Calculated properties

Formula	Case	Theory	Remark	Thermochemical threshold energy at 0 K [eV]
the gas-phase dissociative ionization e⁻ + XeF3 → XeF2 + F⁺ + 2 e⁻	-	CCSD(T)//ωB97X-D3(BJ)	not checked against measurements	17.35
gas-phase DEA process e⁻ + Mg(OH) → Mg + OH⁻	-	r2SCAN-D4//ωB97X-D3(BJ)	not checked against measurements	1.63
the gas-phase ion-pair formation e⁻ + dmp → CH2NMe2⁻ + C2H4⁺ + e⁻	parent molecule: 3-dimethylaminopropyl radical	CCSD(T)//ωB97X-D3(BJ)	not checked against measurements	11.29
electron-impact ion-pair formation from gas-phase SnF₂(NH₂) producing SnF₂⁻ and NH₂⁺	-	CCSD(T)//ωB97X-D3(BJ)	not checked against measurements	11.08
the gas-phase ion-pair formation e⁻ + Ag(PH3) → Ag⁻ + PH3⁺ + e⁻	-	CCSD(T)//ωB97X-D3(BJ)	not checked against measurements	8.72
gas-phase electron-impact reaction e + MoCl₅(SH) → MoCl₄(SH)⁺ + Cl + 2e with the cation as loosely bound fragments	-	ωB97M-V//ωB97X-D3(BJ)	not checked against measurements	9.13
ionizing collision of an electron with a free MoOBr molecule producing MoBr + O⁺ + 2e	-	B2GP-PLYP-D3(BJ)//ωB97X-D3(BJ)	not checked against measurements	19.99
gas-phase dissociative ionization e⁻ + AsH2(OiPr) → AsH(OiPr)⁺ + H + 2 e⁻	-	B2GP-PLYP-D3(BJ)//ωB97X-D3(BJ)	not checked against measurements	10.46
dissociative electron capture by gaseous HfCl₃(NC₄H₈) to give HfCl₂(NC₄H₈)⁻ and atomic chlorine	ligand: pyrrolidino	r2SCAN-D4//ωB97X-D3(BJ)	not checked against measurements	4.66
dissociative electron attachment to gas-phase WF₅(OH) yielding F⁻ and WF₄(OH)	-	ωB97M-V//ωB97X-D3(BJ)	not checked against measurements	1.35
formation of the WO₂⁺/NH₂⁻ ion pair in electron collisions with free WO₂(NH₂) molecules	-	r2SCAN-D4//ωB97X-D3(BJ)	not checked against measurements	12.78
the gas-phase dissociative electron attachment e⁻ + CuBr → Cu⁻ + Br	-	CCSD(T)//ωB97X-D3(BJ)	not checked against measurements; includes a large, rough spin-orbit shift	2.04